Crystal  Symmetry  Functional  Remark  Result  expt.
NiAs-type magnesium telluride  #194  r2SCAN  -  formation energy -1.00 eV per atom  MgTe (phase not stated): formation enthalpy = -50 kcal/mol (298 K)
(111)-oriented Pd3TlH surface  #221  r²SCAN+rVV10  -  surface energy σ 1.35 J/m2  -
CsAs4O6Cl  #191  HSE06+D3  -  calculated E_g (direct) 4.93 eV; density 4.19 g/cm³; energy relative to competing phases -22 meV per atom  -
solid solution of 50 mol% SnSe in SnS, Na-doped at a level of 10^16 cm⁻³, after growth at 320 °C with anion share 1  -  Ours   (r²SCAN)  an upper limit  log10 of the compensating charge density in e/cm³ 12  -